Calculations on the polar Pca2₁ phase of Hf0.5Zr0.5O2 with 6.25 cat.% Sc and compensating vacancies on 1.56% of O sites (stress-free, one quasi-random Hf15Zr15Sc2O63 cell, lowest unconstrained path found for polarization reversal in 32 formula units) with HSE06 on r2SCAN+rVV10 geometries yield a theoretical bandgap energy (at the transition state) of 5.5 eV.
Calculations on monoclinic (P21/c) ZrO2 with Ce on 12.5% of the cation sites (clamped to the polar phase's (001) plane at -2% biaxial strain, in its own lowest orientation, one quasi-random Zr28Ce4O64 cell) with HSE06 on r2SCAN+rVV10 geometries (remark: not checked against measurements; the monoclinic phase is strongly distorted) yield a theoretical bandgap energy (counting any defect levels) of 4.2 eV.
Calculations on rutile TiO2 ((101) film strained 50% of the way to the lattice of RuO2, space group P21/c) with HSE06 on r2SCAN+rVV10 geometries (remark: not checked against measurements) yield a theoretical bandgap energy of 3.4 eV.
With HSE06 hybrid DFT, we obtain for ZrO2 in the tetragonal P42/nmc structure with Ga replacing 12.5% of the cations and F replacing 6.25% of the anions (stress-free, one quasi-random Zr28Ga4O60F4 cell) (remark: not checked against measurements; the tetragonal cell is distorted, and is tetragonal only on average) a theoretical bandgap energy (counting any defect levels) of 5.8 eV.
Calculations on SrTiO3 crystallized in a perovskite lattice ((111) film at -0.5% biaxial strain, space group P-1) with r2SCAN+rVV10 (remark: not checked against measurements; its symmetry isn't settled) yield a theoretical bandgap energy of 2.3 eV.
With HSE06 on r2SCAN+rVV10 geometries, we obtain for vacancy-compensated Gd-doped ZrO2 in the antipolar Pbca structure, 6.25% Gd on cation sites, 1.56% V_O on O sites (clamped to the polar phase's (001) plane at 0% biaxial strain, in its own lowest orientation, one quasi-random Zr30Gd2O63 cell) (remark: not checked against measurements; 4f levels left out) a theoretical bandgap energy (counting any defect levels) of 4.9 eV.
Calculations on the anatase modification of TiO2 ((001) film at +1% biaxial strain, space group I41/amd) with HSE06 on r2SCAN+rVV10 geometries (remark: not checked against measurements) yield a theoretical bandgap energy of 3.6 eV.
With r2SCAN+rVV10, we obtain for monoclinic P21/c Hf0.5Zr0.5O2 with 6.25% cation-site La doping and 1.56% of O sites vacant for charge compensation (clamped to the polar phase's (111) plane at 0% biaxial strain, in its own lowest orientation, one quasi-random Hf15Zr15La2O63 cell) (remark: not checked against measurements; the monoclinic phase is strongly distorted) a theoretical bandgap energy (counting any defect levels) of 3.9 eV.